CuAl3 (P-3m1), (10-10) surface, 4.8 Å film by DFT (PBEsol) (remark: doubtful: the k-mesh, or the interpolation on it, may be too coarse) -> density of electronic states g(E) within roughly 0.2 eV on either side of the Fermi level 0.210 states/eV per atom
D1a WNi4 by DFT (PBE) -> density of electronic states g(E) within roughly 0.2 eV on either side of the Fermi level 0.907 states/eV per atom
TiMo2(010) slab (Fmmm, no. 69), 11.4 Å film by DFT (PBE) -> density of electronic states g(E) within roughly 0.2 eV on either side of the Fermi level 1.114 states/eV per atom
Cr2In(110) slab (I4/mmm, no. 139), 8.5 Å film by r2SCAN+rVV10 -> density of electronic states g(E) within roughly 0.2 eV on either side of the Fermi level 0.603 states/eV per atom
NbIr3, (111)-oriented film, about 9 Å thick, with Ni for the outermost Ir by DFT (PBE) -> density of electronic states g(E) within roughly 0.2 eV on either side of the Fermi level 0.774 states/eV per atom
MnFeNi(11-20) slab (P3m1, no. 156), 6.1 Å film by DFT (LDA) (remark: doubtful: a missing or small moment may come from starting with too little spin, or none) -> density of electronic states g(E) within roughly 0.2 eV on either side of the Fermi level 1.664 states/eV per atom
YGaPb(10-10) slab (P-62m, no. 189), 13.3 Å film by DFT (LDA) (remark: doubtful) -> density of electronic states g(E) within roughly 0.2 eV on either side of the Fermi level 0.661 states/eV per atom
TiPdAlAs (Pmn2_1, no. 31) by DFT (PBEsol) -> density of electronic states g(E) within roughly 0.2 eV on either side of the Fermi level 0.639 states/eV per atom
PtS2(001) slab (Pnnm, no. 58), 5.5 Å film by DFT (PBEsol) -> density of electronic states g(E) within roughly 0.2 eV on either side of the Fermi level 0.598 states/eV per atom
1T-TaS2 (P-3m1) by DFT (r2SCAN) -> density of electronic states g(E) within roughly 0.2 eV on either side of the Fermi level 0.447 states/eV per atom, average Fermi velocity 5.809 10⁵ m/s
YCuAsP (P4/nmm, no. 129) by DFT (PBEsol) -> density of electronic states g(E) within roughly 0.2 eV on either side of the Fermi level 0.172 states/eV per atom
rutile WO2(001) slab, 5.3 Å film by DFT (PBE) -> density of electronic states g(E) within roughly 0.2 eV on either side of the Fermi level 0.172 states/eV per atom